Computed values

[r2SCAN+rVV10] sulvanite Cu3VS4 (P-43m): formation energy = -0.70 eV atom⁻¹
[r2SCAN+rVV10] monoclinic KSbSeS (310) surface (Cc) (remark: may be polar): γ_surf = 0.29 J/m²
[rev-vdW-DF2] Na2PdTeS (Cm): formation energy = -0.74 eV atom⁻¹
[r2SCAN] orthorhombic Ba2GaBi2P2 (Cccm): smallest principal plasma frequency ħω_p = 0.77 eV, second-highest principal plasma energy divided by the highest = 0.88, total solar absorptance of a smooth, flat surface = 47 %, luminous transmittance in daylight (200 nm film) = 5 %, Q_LSP (−ε′/ε″) at 555 nm = 0.00, R at 555 nm = 30 %
[r2SCAN+rVV10] ZrSnSi2Se6 (P-31c): hole effective mass in the heaviest direction = 1.90 mₑ, energy separation between the highest and second-highest valence bands at the VBM k-point = 0.30 eV, smallest energy separation to the next band among states near the valence band maximum = 0.00 eV, depth of the highest opposite-spin valence state below the valence band maximum = 0.00 eV
[phonons at Γ and the response to a field (r2SCAN)] Ba3GaN3 (P63/m), temperature: 900, bands: hse06, carriers: electrons, doping: 19: zero-frequency dielectric constant ε(0) given to AMSET = 19.1, effective PO phonon energy ħω_PO = 40 meV
[HSE06] orthorhombic Cu2SiSe2S (Cmc21): calculated smallest direct gap = 2.10 eV
[r2SCAN+U] monoclinic V2P2O7 (C2/c): maximum on-site magnetic moment = 2.27 μB, μ_0M_s = 0.00 T, energy by which FM order is favored over the best competing order = -26 meV per magnetic atom
[r2SCAN] luzonite Ga3AlAs4 (P-43m): calculated Eg = 1.30 eV [measured: Ga0.75Al0.25As (alloy, F-43m): band gap = 1.81 eV (film, 300 K, direct, reflectivity)]
[r2SCAN] Zn2HfZrN4 (Pmc21): B0 = 150 GPa
[r2SCAN] tetragonal Sr2GeB2O7 (P-421m): formation energy = -2.73 eV atom⁻¹
[HSE06] trigonal MgBeMo3O8 (P3m1): mean atomic volume = 10.2 Å^3/atom
[r2SCAN] monoclinic Pt5P5HS5Cl2 (100) surface (Cc): γ_surf = 0.04 J/m²
[r2SCAN] tetragonal Nb4MoGaAl2 (I4/mcm): energy above the lowest-energy combination of other phases = 71 meV atom⁻¹, cohesive energy of the solid = 5.47 eV atom⁻¹, N(EF) = 0.43 per eV per atom
[r2SCAN] cubic YAu2Sn (Fm-3m): calculated Eg = 0.00 eV
[r2SCAN] trigonal TaNb2Mo3 (P-3m1): B0 = 231 GPa
[r2SCAN] cubic TiFe3Co8Si4 (Pm-3m): formation energy = -0.47 eV atom⁻¹
[HSE06] trigonal Bi4SiTe7 (P-3m1): calculated smallest direct gap = 0.92 eV
[r2SCAN+rVV10] monoclinic CuGaOS (P21/c): mass density = 4.58 g cm⁻³, energy above the lowest-energy combination of other phases = 114 meV atom⁻¹, cohesive energy of the solid = 4.35 eV atom⁻¹
[HSE06] tetragonal ThSiC2 (I-42d): calculated smallest direct gap = 0.91 eV
[r2SCAN+rVV10] orthorhombic KBa2AlTe4 (Pnma): B0 = 26 GPa
[r2SCAN+U] monoclinic La2TiVO6 (P21/c): maximum on-site magnetic moment = 2.04 μB, μ_0M_s = 0.00 T, energy by which FM order is favored over the best competing order = -18 meV per magnetic atom
[Boltzmann equation in r2SCAN+U] rhombohedral MgMnF6 (R-3), temperature: 300: mean relative phonon linewidth at 300 K (BTE, r2SCAN+U) = 2.00 %, relative contribution of phonon coherences to the lattice thermal conductivity at 300 K (BTE, r2SCAN+U) = 4.04 %
[r2SCAN+rVV10] rhombohedral (Se6)(Te3Se3) (R3), (01-12) slab: γ_surf = 0.20 J/m²
[r2SCAN] tetragonal LaNiPO (P4/nmm): B0 = 103 GPa
[HSE06 with independent particles, at long wavelengths] cubic VTcTe (F-43m), wavelength: 589: zero-frequency refractive index n(0) from HSE06 bands in the IPA = 4.62, long-wavelength birefringence in the independent-particle approximation with HSE06 bands = 0.000
[r2SCAN] hexagonal CaHf3B8 (P6/mmm): formation energy = -0.83 eV atom⁻¹
[a learned potential, harmonic, on a structure that the potential relaxed and DFT didn't] orthorhombic RbMg2BiSe (Cmmm): wavenumber of the lowest-lying q = 0 optical phonon computed with an ML potential (negative for an unstable mode) = 19 cm^-1, MLIP highest zone-center phonon frequency without the non-analytical correction = 326 cm^-1, MLIP-predicted frequency of the softest cell-doubling mode (negative for an unstable mode) = -20 cm^-1, frequency of the most unstable phonon mode with a machine-learned interatomic potential (negative, or 0 if all modes are stable) = -20 cm^-1, MLIP maximum phonon frequency = 326 cm^-1
[r2SCAN+rVV10] LiAsSeS (Cc): B0 = 27 GPa
[r2SCAN] hexagonal KCaAg10 (P6/mmm): formation energy = -0.07 eV atom⁻¹
[r2SCAN+rVV10] orthorhombic K2CdGeSe4 (201) surface (Pca21): γ_surf = 0.43 J/m²
[r2SCAN] 2H-CuAlO2 (P63/mmc), temperature: 300, grain: 1000: highest principal lattice thermal conductivity (LTC) at 300 K from an r2SCAN phonon BTE calculation = 81.22 W m⁻¹ K⁻¹, isotopically pure average lattice thermal conductivity at 300 K (r2SCAN, BTE) = 64.91 W m⁻¹ K⁻¹, proportion of heat-carrying phonon scattering due to four-phonon interactions in an r2SCAN BTE calculation at 300 K = 7.3 %, mean free path above which phonons carry half of the heat at 300 K (Boltzmann transport, r²SCAN) = 81.1 nm, κph,a (300 K, r2SCAN BTE) = 55.22 W m⁻¹ K⁻¹, component of the lattice thermal conductivity tensor along b at 300 K (DFT-r2SCAN, BTE) = 55.22 W m⁻¹ K⁻¹ [measured: CuAlO2 (delafossite, R-3m): thermal conductivity = 3.5 W/(m K) (298 K, bulk material)]